Computed values

Formula, Space group, Functional, Remark, Energy of mixing from Mg5ZnS3Se3 and Mg5ZnTe3Se3 in the R3 structure [meV/atom]
triclinic Mg5ZnTe2SSe3, P1, HSE06 hybrid DFT, doubtful: it includes the strain energy of another functional's geometry, 0.872